{"compound": "Si", "system": "substitutional molybdenum (Mo_Si), charge -1, spin 1/2, about D2d symmetry, nucleus: Si with 4 Si at 2.35 to 2.36 Å, 3.87 Å from the atom with the most spin, mean of 4 alike", "method": "PBEsol on HSE06 geometries", "atomic spin population (Voronoi partitioning) [electrons]": 0.019}